Simulation summary

According to r²SCANh, P substituting for Se (4-fold site) in Sr2SnSe4 in Ama2 (1 in 16) (remark: doubtful) has a calculated width of the largest electronic gap close to E_F of 1.202 eV.